Simulation summary

Ca6CoN5 (P63/mcm) by r2SCAN and HSE06 → largest ωLO among the polar modes 714 cm⁻¹
Ga2 P4 Sr3 (No. 15) by r2SCAN → largest ωLO among the polar modes 358 cm⁻¹
triclinic silver dimolybdate by r2SCAN → largest ωLO among the polar modes 943 cm⁻¹
Ge2 Mg1 O6 Sr1 (No. 15) by r2SCAN → largest ωLO among the polar modes 871 cm⁻¹
Bi2 Mg1 O6 Sn1 (No. 146) by r2SCAN → largest ωLO among the polar modes 656 cm⁻¹
H4 Na2 O7 Te2 (No. 2) by r2SCAN → largest ωLO among the polar modes 3445 cm⁻¹
Ni1 O4 Te1 (No. 14) by r2SCAN+U and HSE06 → largest ωLO among the polar modes 786 cm⁻¹
P-copper(I) tetrathiomolybdate by r2SCAN and r2SCAN+rVV10 → largest ωLO among the polar modes 471 cm⁻¹
barium selenite (No. 62) by r2SCAN → largest ωLO among the polar modes 812 cm⁻¹
barium zirconium borate (No. 148) by r2SCAN → largest ωLO among the polar modes 1401 cm⁻¹
C₂H₉N₄NaO₃S (No. 2) by r2SCAN and r2SCAN+rVV10 → largest ωLO among the polar modes 3640 cm⁻¹
Na8 Sb4 Sn1 (No. 227) by r2SCAN and r2SCAN+rVV10 → largest ωLO among the polar modes 204 cm⁻¹
O6 Sb1 Ti1 Y1 (No. 163) by r2SCAN → largest ωLO among the polar modes 731 cm⁻¹
Al2 Ca1 Mg2 N4 (No. 8) by r2SCAN → largest ωLO among the polar modes 836 cm⁻¹
Ag6SeSF2 (P1) by r2SCAN → largest ωLO among the polar modes 303 cm⁻¹
ordered Ba₁.₅Sr₀.₅NF (No. 8) by r2SCAN → largest ωLO among the polar modes 451 cm⁻¹